Simulation summary

amorphous SiO2 with a free OH coverage of 1.4 per nm², ligand transfer O* + BBr3 → O-BBr2* + Br*, which hands Br to a top Si atom (originally bonded to 4 O), cell area 1.45 nm²; ωB97M-V//r2SCAN+rVV10 (remark: not checked against measurements; one patch of a glass that a learned potential made; the site is in a strained three-membered ring; the surface is metastable, as it has a lower form); activation energy Ea, referenced to the adsorbed state: 0.35 eV; relative energy of the transition state, with the separated reactants as zero: -0.28 eV; reverse activation energy: 1.74 eV; overall energy barrier (largest energy rise from any state to any later state): 0.35 eV
hydroxylated bixbyite In2O3(111), with 3.4 bridging OH per nm², reaction OH* + H2O2 → OOH* + H2O (surface group's replacement), 1.78 nm² cell; rev-vdW-DF2//r2SCAN+rVV10 (remark: not checked against measurements; a higher saddle may lie on the way; the barrier may be largely the molecule's release from another site; the saddle may be that of another motion); Ea (relative to the adsorbed state): 0.44 eV; ΔE‡ measured from the infinitely separated reactants: -0.88 eV; ΔE‡_rev (referenced to an intermediate): 0.09 eV; energetic span δE, max(Ej − Ei) with state j after state i, desorption included: 0.99 eV
(10-10)-oriented AlN surface, otherwise free of adsorbates, reaction SiH2Cl2(g) + NH2* → NH(SiH2Cl)* + HCl(g) (exchange with a surface group; the two bonds swap partners) at a surface Al atom, an adjacent nitrogen terminated by hydrogen, lateral cell area 1.23 nm²; rev-vdW-DF2//r2SCAN+rVV10 (remark: not checked against measurements; no saddle was found; the reference surface relaxed to a lower form; the surface rearranged as it relaxed); forward barrier from the adsorbed state: 3.09 eV
bare InN(10-10), reaction N2H4(g) → N2H3* + H* (dissociative adsorption; N2H3 goes to the In atom and H to the N atom) at two bonded surface atoms (bare In and bare N), surface supercell of 1.61 nm²; RPBE//r2SCAN+rVV10 (remark: r2SCAN+rVV10 missed its lab check on barriers); Ea (relative to the adsorbed state): 0.64 eV; ΔE‡ measured from the infinitely separated reactants: -0.39 eV; reverse activation energy: 1.54 eV
β-Si3N4(0001) with 6.0 NH2 and 6.0 NH per nm², reaction N-SiCl3* + NH2 → N-SiCl2(NH2)* + Cl (ligand's substitution by a radical; following N-H* + SiCl4 → N-SiCl3* + HCl; the grafted Si is bonded to one NH of the surface), 1.50 nm² cell; HSE06-D3(BJ)//r2SCAN+rVV10 (remark: not checked against measurements; its electronic state is in doubt); energy barrier measured from the start of the path: 0.38 eV; ΔE‡ measured from the infinitely separated reactants: 0.08 eV; barrier for the back reaction of the adsorbed products: 0.80 eV; energetic span δE, max(Ej − Ei) with state j after state i, desorption included: 0.81 eV
adsorbate-free TiN(100), reaction WF5* → WF4* + F* (further dissociation; following WF6 → WF5* + F*; the grafted W is bonded to one N of the surface), surface supercell of 1.16 nm²; rev-vdW-DF2//r2SCAN+rVV10 (remark: not checked against measurements; its electronic state is in doubt); ΔE‡: 1.28 eV; reverse activation energy: 0.82 eV
bare Ir(111) surface, reaction TiCl4 → TiCl3* + Cl* (dissociative adsorption), surface supercell of 1.02 nm²; rev-vdW-DF2//r2SCAN+rVV10 (remark: r2SCAN+rVV10 missed its lab check on barriers; a lower path may exist); Ea (relative to the adsorbed state): 0.33 eV; ΔE‡ measured from the infinitely separated reactants: -1.49 eV; reverse activation energy: 0.14 eV
hydroxylated α-Al2O3(0001) surface (15.3 bridging OH nm⁻²), reaction O-H* + MnCp2 → O-Mn(C5H5)* + CpH (first ligand exchange), surface supercell of 1.37 nm²; rev-vdW-DF2//r2SCAN+rVV10 (remark: r2SCAN+rVV10 missed its lab check on barriers; a higher saddle may lie on the way; a spin crossing wasn't calculated; the saddle covers only a later part of the step); Ea (relative to the adsorbed state): 1.75 eV; ΔE‡ measured from the infinitely separated reactants: -0.07 eV
RuAl(110) with 1.0 Br per nm² on its terrace, etch step *Ru + *Br → RuBr(g) (the Ru is an adatom, and takes Br from the terrace), cell area 1.00 nm²; rev-vdW-DF2//r2SCAN+rVV10 (remark: not checked against measurements; its electronic state is in doubt; r2SCAN+rVV10's magnetism here may be an artefact); kinetic barrier: 0.17 eV; ETS − E_products(ads): 0.34 eV
bare Re(0001) surface, reaction N2H4 → NH2* + NH2* (dissociative adsorption), surface supercell of 1.05 nm²; rev-vdW-DF2//r2SCAN+rVV10 (remark: r2SCAN+rVV10 missed its lab check on barriers); Ea (relative to the adsorbed state): 0.30 eV; ΔE‡ measured from the infinitely separated reactants: -1.24 eV; reverse activation energy: 2.20 eV
amorphous La2Hf2O7, reaction La-O + H2O → La-OH + H-O of one molecule with one La-O bond, at the bond with the lowest transition state found; rev-vdW-DF2 on r2SCAN+rVV10 geometries (remark: barely checked against measurements; a learned potential made the glass; probably about 0.2 eV too low, to judge by coupled cluster on molecules; the search is unsure in glasses with a metal; the attacked bond doesn't fully break); barrier to reaction from the molecule's energetically most favourable state beside the bond: 0.07 eV
(10-14) surface of MgCl2, ligand transfer Cl* + SiI(CH3)3 → I* + SiCl(CH3)3, which hands I to a top Mg atom (originally bonded to 5 Cl), cell area 1.56 nm²; HSE06-D3(BJ)//r2SCAN+rVV10 (remark: r2SCAN+rVV10 missed its lab check on barriers); activation energy Ea, referenced to the adsorbed state: 1.19 eV; relative energy of the transition state, with the separated reactants as zero: 0.43 eV; ETS − E_products(ads): 0.62 eV
bare Si(100)-p(2×2) with buckled dimers, reaction Si(OEt)4 → Si(OEt)3* + OEt* (dissociative adsorption), simulation cell of area 1.18 nm²; HSE06-D3(BJ)//r2SCAN+rVV10 (remark: r2SCAN+rVV10 missed its lab check on barriers); forward barrier from the adsorbed state: 0.48 eV; energy of the activated complex with the isolated reactants taken as zero: -1.34 eV; reverse activation energy: 1.46 eV; overall activation energy (maximum energy increase from any state to any later state): 0.48 eV
β-ZrF4(-111), ligand transfer F* + AlCl(CH3)2 → Cl* + AlF(CH3)2, which hands Cl to a top Zr atom (originally bonded to 6 F), 1.80 nm² cell; rev-vdW-DF2//r2SCAN+rVV10 (remark: r2SCAN+rVV10 missed its lab check on barriers; a barrierless path may exist; a higher saddle may lie on the way; a lower path may exist); activation energy Ea, referenced to the adsorbed state: 0.62 eV; relative energy of the transition state, with the separated reactants as zero: -0.43 eV; ETS − E_products(ads): 0.68 eV; highest overall barrier between any state and a later state, with the desorption step counted: 1.16 eV
amorphous HfAl2O5, reaction Al-O + H2 → Al-H + H-O of one molecule with one Al-O bond, at one 1.8 Å bond picked for a low transition state, with the attacked Al bonded to 4 O, and the leaving O to 3 Al at angles of 120° and 131° to the bond; r2SCAN+rVV10 (remark: barely checked against measurements; a learned potential made the glass; other bonds change too; probably about 0.2 eV too low, to judge by coupled cluster on molecules; the search is unsure in glasses with a metal); barrier to reaction from the molecule's energetically most favourable state beside the bond: 0.20 eV
H-covered Ge(110) surface, apart from the reacting sites, reaction F* + H* → HF(g) (recombinative desorption) at two bonded surface atoms (Ge-F and Sn-H), surface supercell of 1.36 nm²; HSE06-D3(BJ)//r2SCAN+rVV10 (remark: r2SCAN+rVV10 missed its lab check on barriers); ΔE‡: 2.05 eV; barrier for the back reaction of the adsorbed products: 1.12 eV
LiF(100), ligand transfer F* + SiHCl(CH3)2 → H* + SiFCl(CH3)2, which hands H to a top Li atom (originally bonded to 5 F), 1.18 nm² cell; r2SCAN+rVV10 (remark: this method missed its lab check on barriers; a lower path may exist; a surface atom is also pulled from its site; the saddle may be that of another motion); activation energy Ea, referenced to the adsorbed state: 2.80 eV; relative energy of the transition state, with the separated reactants as zero: 2.45 eV; ETS − E_products(ads): 0.12 eV
Ta2O5 with an amorphous structure, reaction Ta-O + CH3OH → Ta-OCH3 + H-O of one molecule with one Ta-O bond, one bond chosen as representative, 2.11 Å long, coordination 6 O at the attacked Ta and 3 Ta at the leaving O, angles to the bond at that O 104° and 127°; r2SCAN+rVV10 (remark: barely checked against measurements; a learned potential made the glass; other bonds change too; probably about 0.2 eV too low, to judge by coupled cluster on molecules; the search is unsure in glasses with a metal; the attacked bond doesn't fully break); barrier to reaction from the molecule's energetically most favourable state beside the bond: 0.74 eV
H-terminated Ge(111), reaction GeH3SiH3(g) + H* → SiH3* + GeH4(g) (exchange with a surface group; the two bonds swap partners) at a surface Ge atom, surface supercell of 1.25 nm²; ωB97M-V//r2SCAN+rVV10 with a CCSD(T) cluster correction (remark: not checked against measurements); Ea (relative to the adsorbed state): 2.49 eV; ΔE‡ measured from the infinitely separated reactants: 2.22 eV; barrier for the back reaction of the adsorbed products: 2.73 eV; energetic span δE, max(Ej − Ei) with state j after state i, desorption included: 2.49 eV
fluorinated bixbyite Y2O3(111), with 3.1 F per nm², ligand transfer F* + AlCl(CH3)2 → CH3* + AlFCl(CH3), which hands CH3 to a top Y atom (originally bonded to 3 O and 3 F), 1.94 nm² cell; rev-vdW-DF2//r2SCAN+rVV10 (remark: r2SCAN+rVV10 missed its lab check on barriers; no saddle was found; the ligand ends on another atom; the reagent may bind far more strongly at the surface's O); activation energy Ea, referenced to the adsorbed state: 2.94 eV
α-AlF3(01-12) carrying one AlF3 adspecies, ligand transfer F* + Zn(acac)2 → acac* + ZnF(acac), which hands acac to the added Al atom (originally bonded to 5 F), cell area 1.92 nm²; HSE06-D3(BJ)//r2SCAN+rVV10 (remark: r2SCAN+rVV10 missed its lab check on barriers; a higher saddle may lie on the way; a lower path may exist; the barrier may be largely the molecule's release from another site; the products lie above the transition state; the saddle covers only part of the step); activation energy Ea, referenced to the adsorbed state: 1.65 eV; relative energy of the transition state, with the separated reactants as zero: -0.49 eV
clean AlAs(110), reaction Te (adatom) + As (top layer) → Te (top layer) + As (adatom) (an adatom's exchange into the top layer), 1.36 nm² cell; rev-vdW-DF2//r2SCAN+rVV10 (remark: not checked against measurements); ΔE‡: 0.77 eV; reverse activation energy: 0.61 eV
clean InAs(001)-(2×4)β2, reaction H2(g) → H* + H* (dissociative adsorption) at the two atoms of one dimer (bare As and bare As), top-dimer site, 2.96 nm² simulation cell; rev-vdW-DF2//r2SCAN+rVV10 (remark: r2SCAN+rVV10 missed its lab check on barriers); Ea (relative to the adsorbed state): 2.16 eV; ΔE‡ measured from the infinitely separated reactants: 2.08 eV; reverse activation energy: 1.29 eV; overall activation energy, largest rise from any state to a later one: 2.16 eV
amorphous GeO2, reaction Ge-O + HCl → Ge-Cl + H-O of one molecule with one Ge-O bond, at the bond with the lowest transition state found; r2SCAN on r2SCAN+rVV10 geometries (remark: barely checked against measurements; a learned potential made the glass; probably about 0.2 eV too low, to judge by coupled cluster on molecules; a higher saddle may lie on the way); barrier to reaction from the molecule's energetically most favourable state beside the bond: 0.44 eV